| Formula | Symmetry | Case | Functional | Remark | E_surf [J/m²] |
|---|---|---|---|---|---|
| (100) Ag₃In surface | I4/mmm, no. 139 | 4.2 Å thick | PET-OMat-S (machine-learned potential) | - | 0.72 |
| (112̄0) Al₂GaAs₃ surface | P3m1, no. 156 | 8.0 Å thick | PET-OMAD-S+D3(BJ) (machine-learned potential) | - | 1.01 |
| (101) CuAl2-type In₂Ag surface | - | 8.9 Å thick | GGA-PBE | - | 0.42 |
| (001) AlSc₂N₃ surface | Immm, no. 71 | 13.9 Å thick | PET-OMat-S+D3(BJ) (machine-learned potential) | - | 3.13 |
| (100) In₂BAs₃ surface | Imm2, no. 44 | 5.9 Å thick | PW91 | - | 0.46 |
| (010) PdK₂O₂ surface | Immm, no. 71 | 10.5 Å thick | r²SCAN | doubtful: it includes the strain energy of another functional's geometry | 0.63 |
| (110) Heusler AlRu₂Ti surface | - | 8.5 Å thick | LDA | doubtful: it includes the strain energy of another functional's geometry | 2.70 |
| (001) PdSeS surface | P2₁/c, no. 14 | 11.6 Å thick | GGA-PBEsol | - | 0.61 |